Relaxed structures from a DFT study of the aqueous half-reaction [TiOCl3(H2O)2]⁻ + e⁻ ⇌ [TiCl3(OH)2(H2O)]²⁻

They can include metastable forms and fragments. Learned potentials proposed many of the starting structures.

A dissolved species (3 Cl, 2 H, 2 O and 1 Ti atoms, charge -2, doublet), relaxed in B3LYP-D4 in a continuum of water:
8
pbc="F F F"
Ti -0.037 -0.241 0.214
Cl 1.388 -2.198 0.27
Cl -1.422 -1.024 2.124
Cl 1.237 0.767 -1.757
O -1.535 -0.379 -0.966
O 0.595 1.242 1.241
H -1.357 -0.033 -1.854
H 1.13 1.865 0.727

A dissolved species (3 Cl, 4 H, 3 O and 1 Ti atoms, charge -2, doublet), relaxed in B3LYP-D4 in a continuum of water:
11
pbc="F F F"
Ti 0.616 0.43 0.246
Cl -0.071 -2.215 0.681
Cl 2.866 0.416 1.272
Cl 0.644 2.793 -0.413
O -0.386 0.669 1.872
O 1.134 -0.268 -1.473
O -1.658 0.142 -0.683
H -0.826 -0.108 2.247
H 0.931 -1.196 -1.66
H -1.65 -0.806 -0.439
H -1.599 0.144 -1.651

A dissolved species (3 Cl, 2 H, 2 O and 1 Ti atoms, charge -2, doublet), relaxed in B3LYP-D4 in a continuum of water:
8
pbc="F F F"
Ti 0.111 -0.129 0.03
Cl -0.452 -0.994 -2.267
Cl 0.539 0.886 2.294
Cl 1.678 -1.933 0.434
O -1.692 -0.438 0.584
O 0.841 1.427 -0.807
H -1.864 -0.203 1.508
H 0.84 1.383 -1.775

A dissolved species with 12 outer waters (3 Cl, 26 H, 14 O and 1 Ti atoms, charge -2, doublet), relaxed in B3LYP-D4 in a continuum of water:
44
pbc="F F F"
Ti 1.577 -0.484 1.823
Cl 2.402 -2.76 1.645
Cl -0.274 -1.192 3.337
Cl 3.355 0.278 0.079
O 0.276 -0.038 0.456
O 2.302 0.687 3.064
H 0.649 0.278 -0.382
H 2.572 1.589 2.784
O -1.667 -1.651 -0.405
H -0.951 -1.054 -0.049
H -2.281 -1.744 0.361
O -2.353 0.736 -1.73
H -2.267 -0.168 -1.351
H -2.144 1.313 -0.963
O -3.138 -1.551 1.951
H -2.294 -1.464 2.443
H -3.465 -0.623 1.876
O -3.899 1.117 1.713
H -4.542 1.23 0.997
H -3.059 1.502 1.363
O -1.509 1.947 0.699
H -0.867 1.187 0.707
H -0.928 2.738 0.689
O 1.703 2.541 -1.578
H 2.281 1.905 -1.109
H 1.093 1.963 -2.106
O 0.136 0.817 -2.997
H 0.616 -0.009 -2.756
H -0.75 0.755 -2.568
O 3.022 3.122 1.808
H 2.162 3.428 1.44
H 3.361 2.513 1.127
O 0.592 3.791 0.535
H 0.475 4.733 0.34
H 0.946 3.387 -0.305
O 1.763 -1.339 -2.304
H 1.296 -2.07 -1.836
H 2.32 -0.926 -1.615
O 0.43 -3.352 -0.869
H 0.967 -3.265 -0.054
H -0.408 -2.864 -0.674
O 0.06 -5.977 -1.634
H 0.189 -5.035 -1.368
H 0.252 -5.991 -2.583

A dissolved species with 12 outer waters (3 Cl, 26 H, 14 O and 1 Ti atoms, charge -2, doublet), relaxed in B3LYP-D4 in a continuum of water:
44
pbc="F F F"
Ti 1.68 -0.444 0.032
Cl 2.807 -2.523 -0.452
Cl 0.209 -1.572 1.785
Cl 3.058 0.777 -1.706
O 0.127 -0.154 -1.042
O 2.429 0.65 1.393
H 0.192 0.368 -1.873
H 3.14 1.294 1.189
O 0.359 2.414 2.126
H 1.119 1.842 1.868
H -0.331 2.199 1.455
O -0.99 -2.542 -4.437
H -1.863 -2.74 -4.806
H -1.142 -2.468 -3.463
O 2.615 0.318 4.119
H 1.675 0.428 4.363
H 2.591 0.393 3.134
O -1.36 -2.288 -1.723
H -0.93 -3.028 -1.236
H -0.826 -1.488 -1.459
O -1.503 1.606 0.231
H -0.913 0.945 -0.218
H -2.143 1.037 0.718
O -3.804 -1.769 -0.643
H -2.935 -2.012 -1.058
H -4.233 -2.614 -0.441
O -0.276 0.652 4.164
H -0.278 -0.145 3.603
H -0.127 1.374 3.505
O -2.852 -0.417 1.565
H -1.973 -0.823 1.694
H -3.245 -0.926 0.814
O 0.012 -4.139 -0.121
H 0.925 -3.909 -0.383
H -0.125 -3.549 0.647
O 0.315 1.61 -3.22
H -0.233 2.3 -2.776
H 1.228 1.755 -2.909
O 4.459 2.462 0.561
H 4.143 3.377 0.608
H 4.164 2.143 -0.318
O -1.372 3.36 -1.86
H -1.584 2.775 -1.093
H -2.21 3.472 -2.334

A dissolved species with 12 outer waters (3 Cl, 28 H, 15 O and 1 Ti atoms, charge -2, doublet), relaxed in B3LYP-D4 in a continuum of water:
47
pbc="F F F"
Ti 0.424 1.021 0.872
Cl 2.202 2.015 -0.6
Cl 0.038 -0.937 -0.727
Cl 0.46 3.041 2.388
O -0.954 -0.011 2.199
O -1.091 1.918 -0.024
O 1.799 0.063 1.891
H -1.251 2.805 0.332
H -1.869 -0.005 1.83
H 2.715 0.184 1.603
H -1.002 0.352 3.12
O 0.408 4.554 -1.631
H -0.293 4.036 -2.067
H 0.978 3.864 -1.237
O -1.367 2.331 -2.662
H -1.245 2.162 -1.688
H -0.511 2.054 -3.066
O 1.013 -1.182 -3.825
H 0.141 -1.332 -4.265
H 0.811 -1.248 -2.871
O -2.487 -0.222 -2.648
H -2.219 0.722 -2.756
H -1.844 -0.547 -1.985
O 1.15 1.587 -3.611
H 1.554 1.676 -2.723
H 1.132 0.613 -3.768
O -1.522 -1.401 -4.918
H -1.95 -1.002 -4.117
H -1.87 -2.303 -4.968
O -0.713 1.15 4.655
H -0.46 1.959 4.164
H 0.159 0.708 4.799
O 1.511 -2.605 2.501
H 0.654 -2.891 2.118
H 1.592 -1.65 2.249
O -3.228 0.452 0.707
H -3.393 -0.22 0.027
H -2.525 1.037 0.315
O 3.53 -3.955 1.242
H 2.796 -3.478 1.707
H 3.777 -4.67 1.847
O 1.811 0.052 4.607
H 1.86 -0.887 4.839
H 1.831 0.065 3.611
O -0.928 -3.24 1.232
H -0.74 -2.556 0.553
H -0.884 -4.081 0.751

A dissolved species with 12 outer waters (3 Cl, 28 H, 15 O and 1 Ti atoms, charge -2, doublet), relaxed in B3LYP-D4 in a continuum of water:
47
pbc="F F F"
Ti -0.534 1.554 -0.629
Cl 0.961 2.768 -2.234
Cl -1.662 0.125 -2.367
Cl 0.331 2.949 1.378
O -1.719 0.4 0.864
O -1.954 2.865 -0.759
O 0.915 0.26 -0.268
H -1.784 3.757 -0.424
H -2.625 0.812 0.921
H 1.798 0.658 -0.237
H -1.345 0.513 1.754
O 2.497 -1.104 -3.905
H 2.106 -1.52 -3.098
H 1.805 -0.472 -4.21
O 4.363 0.505 -2.674
H 5.232 0.177 -2.944
H 3.717 -0.08 -3.144
O -2.469 2.968 3.084
H -1.646 3.073 2.563
H -2.327 2.119 3.568
O 0.523 0.739 -4.606
H 0.784 1.469 -4.002
H -0.255 0.373 -4.136
O 1.477 -2.069 -1.541
H 0.596 -2.511 -1.597
H 1.263 -1.195 -1.114
O 2.868 -3.144 0.56
H 2.4 -2.845 -0.261
H 2.654 -4.085 0.643
O 0.686 0.614 3.573
H 0.889 -0.186 3.032
H 0.661 1.344 2.919
O -1.157 -2.945 -1.521
H -1.301 -2.864 -0.546
H -1.42 -2.063 -1.857
O -3.908 1.971 0.904
H -3.566 2.385 1.731
H -3.346 2.394 0.204
O -1.507 -2.432 1.18
H -0.582 -2.243 1.471
H -1.845 -1.527 1.025
O 1 -1.462 1.804
H 0.955 -0.822 1.04
H 1.716 -2.087 1.552
O -1.926 0.55 4.345
H -0.968 0.501 4.088
H -2.35 -0.183 3.874
